rhombohedral La3Pd4 [R-3] (r2SCAN structure) was studied in r2SCAN + Boltzmann transport with a constant relaxation time (remark: this method missed its lab check on Hall coefficients for a constant mean free path; the mean Hall coefficient's sign depends on the scattering that is assumed; so anisotropic that a polycrystal's value can lie far from the mean), where its ordinary Hall effect (OHE) coefficient in a weak a-axis magnetic field at 295 K (negative for electrons) equals 1.40 ×10⁻¹⁰ m³/C, its ordinary weak-field Hall coefficient at 295 K with the field along the c axis (negative for electron-like carriers) equals 6.75 ×10⁻¹⁰ m³/C and its directional mean of the ordinary Hall coefficient for ωcτ ≪ 1 at 295 K (RH < 0 for electrons) equals 3.18 ×10⁻¹⁰ m³/C.
(3-aminopropyl)triethoxysilane adsorbed on bare Cu(111) (coverage 0.67 per nm², intact) was studied in r2SCAN+rVV10, where its net QTAIM charge of the adsorbate equals 0.00 e and its adsorption-induced work function change equals -1.05 eV.
interstitial H near the interface of Si4O5N2 on Si(001) (8.2 Å into the Si from interface 2, bonded to 2 Si at charge +1, bonded to 1 Si at charge -1) was studied in hybrid DFT (HSE06) (remark: one site in one model), where its total spin magnetic moment (q = -1) equals 0.00 μB, its length of the shortest bond formed by the H atom, with Si, charge state -1 equals 1.674 angstrom and its intrinsic atomic orbital charge, H atom, q = -1 equals -0.24 e.
Within HSE06 on r2SCAN+rVV10 geometries, rutile TiO2 with 1 Ge for Ti in 8 formula units ((101) film clamped to the lattice of MoO2, space group P1) (remark: not checked against measurements) is found to have a calculated Eg of 3.70 eV.
the first transition state in the aqueous cleavage of the Si-C bond of SiF3-CH3 (a cluster model of a low-k organosilicate) by water (helped by ethylenediamine) (3 further explicit waters, etchant at 1 mol/L, associative path; at this point: Si-O forms and H transfer) was studied in B3LYP-D4/C-PCM, where its r(Si–C_leaving) equals 1.819 angstrom, its magnitude of the imaginary frequency ν‡ equals 48 cm^-1, its silicon–oxygen separation along the forming bond equals 2.943 angstrom and its forming bond–leaving group bond angle equals 80 deg.
Within optB88-vdW//r2SCAN+rVV10, the reaction O-H* + Hf(NMe2)4 → O-Hf(NMe2)3* + HNMe2 (Hf(NMe2)4 = tetrakis(dimethylamido)hafnium) at a full inhibitor layer of (dimethylamino)trimethylsilane (bound by SiMe3(NMe2) + H* → SiC3H9* + C2H7N; 0.7 per nm²) on methyl-functionalized amorphous SiO2 (model of SiOCH) with 2.8 Si-CH3/nm² and 1.4 OH/nm² (1.45 nm² cell) (remark: not checked against measurements; one patch of a glass that a learned potential made; the slab may have a lower form; the top may be a constrained point on the way into the layer) is found to have a ΔE‡ relative to the separated reactants of -0.62 eV.
Within scalar-relativistic ωB97M-V, an isolated pair of neutral Si and Se atoms (lowest electronic state found, relative to the separate atoms) (remark: not checked against measurements) is found to have an energy relative to the separated atoms at R = 1.8 Å of -4.346 eV and an energy relative to the separated atoms at R = 2 Å of -5.523 eV.
Within r2SCAN+rVV10, SiH3(NMe2) adsorbed on 4H-SiC(0001), with one OH on each top Si atom (coverage 1.02 per nm², intact) (remark: not checked against measurements; an idealized termination) is found to have an electronic adsorption energy ΔE_ads, exothermic negative of -0.54 eV.
Within r2SCAN-D4//ωB97X-D3(BJ), the gas-phase ion-pair formation e⁻ + RhCp(C4H6) → Rh(C4H6)⁺ + Cp⁻ + e⁻ (ligand: butadiene) (remark: not checked against measurements) is found to have a 0 K thermochemical threshold energy of 8.88 eV.
An O atom (neighbours Ga at 1.86 Å (which has 4 O), In at 2.05 Å (5 O), In at 2.28 Å (6 O), In at 2.57 Å (6 O); 2.08 Å from the defect) at an O vacancy (charge +2; the missing O was bonded to 2 In and 1 Ga; nearest metals In at 2.0 Å, In at 2.2 Å, Ga at 2.3 Å, In at 3.6 Å and Zn at 3.8 Å) in amorphous In-Ga-Zn oxide (In:Ga:Zn = 10:1:1) (1 eV broadening, energy scale calibrated to ZnO's measured peak) was studied in LAK with a full core hole on r2SCAN geometries (remark: such values missed their lab check; a learned potential made the glass; includes a lasting rearrangement of the glass), where its O K-edge absorption onset at a cross section of 0.25 Mb equals 531.15 eV, its centroid energy of the O K-edge absorption spectrum between 528 and 548 eV equals 538.49 eV, its energy position of peak 1 of 3 in the O K-edge X-ray absorption near-edge structure equals 534.6 eV, its O K-edge absorption peak energy (2nd of 3 peaks) equals 538.9 eV and its position of the 3rd of 3 oxygen K-edge X-ray absorption peaks equals 545.2 eV.
an unsupported 6-cation-layer (011) slab cleaved from ferroelectric o-ZrO2 (Pca21) (polar axis c, with 3 H2O taken up on each face and 1 × (H⁺ taken off on the positive face and H⁺ added on the negative face) per 38 Å² cell) was studied in r2SCAN+rVV10 (remark: not checked against measurements), where its mean M–(μ_3-O) bond distance on the face with positive bound charge equals 2.12 angstrom, its mean Bader partial charge on oxygen atoms bridging 3 cations at the face toward which the polarization points equals -1.31 e, its avg. OH–cation bond length (OH bound to 1 cation, positive polar face) equals 2.08 angstrom, its mean Bader charge of OH ligands bound to 1 cation on the face at the positive end of the polarization equals -0.69 e, its mean metal–OH distance for OH bonded to 2 metal atoms at the positive polar face equals 2.18 angstrom and its average Bader charge qB of OH bridging 2 cations on the positively polarised face equals -0.71 e.
antipolar orthorhombic (Pbca) HfO2 with Sc on 6.25% of the cation sites and Ta on 6.25% of the cation sites (stress-free, one quasi-random Hf28Sc2Ta2O64 cell) was studied in r2SCAN+rVV10 (remark: not checked against measurements), where its smallest pseudocubic lattice constant equals 4.979 angstrom, its intermediate-length cell edge in the pseudocubic setting equals 5.039 angstrom and its longest pseudocubic lattice parameter equals 5.209 angstrom.